First-principles data

Formula & Symmetry & System & Functional & Remark & Result \\
\hline
CuAgB₂S₂Se₂ & C2 & +0.8% (010) biaxial strain & DFT (r2SCAN) & - & static k value 10.0 \\
YMn₂Ga₂C & P4/mmm & -3% uniaxial deformation along [100] & DFT (r2SCAN) & - & density of electronic states g(E) within roughly 0.2 eV on either side of the Fermi level 0.366 states/eV per atom; spin polarisation of the electronic states near the Fermi level 35.16 %; maximum spin magnetic moment on a single atom 2.851 μB; total energy per atom referenced to zero strain 9.126 meV/atom; axial stress under uniaxial loading (tensile positive) -6.578 GPa \\
AgCu & R-3m & - & DFT (PBEsol) & - & bulk elastic modulus 138 GPa \\
ScAlSb₂S₆ & R3m & - & PET-OMAD-S+D3(BJ) (machine-learned potential) & without LO-TO splitting & ω_max(Γ) 395 cm^-1 \\
Mg₂GaBiO₆ & R3 & - & PBEsol0 & - & calculated lowest direct bandgap 3.816 eV \\
Fe₂Co₃Ge & P3̄m1 & uniaxially strained by -3% along [0001], zero transverse strain & WC & - & density of electronic states g(E) within roughly 0.2 eV on either side of the Fermi level 0.887 states/eV per atom; spin polarisation of the electronic states near the Fermi level -58.56 %; maximum spin magnetic moment on a single atom 2.740 μB \\
rocksalt aluminum phosphide & Fm3̄m & - & r²SCAN+D3(BJ) & - & volume 15.9 Å³/atom \\
Mg₂Sc₂Pd & I4/mmm & - & DFT (PBEsol) & - & bulk elastic modulus 59 GPa \\
Sc3BiSe4Te2 & Cm & - & vdW-DF2 & - & enthalpy of formation -1.24 eV/atom \\
Pt₂AgAu & P2/m & +2% (001) biaxial strain & HISS & doubtful & total energy per atom referenced to zero strain 13.58 meV/atom \\
HfMoC & P31m & - & HSE12 & - & calculated electronic band gap 0.00 eV \\
TaIrAu & Imm2 & - & r²SCAN+rVV10 & doubtful: it includes the strain energy of another functional's geometry & enthalpy of formation -0.38 eV/atom \\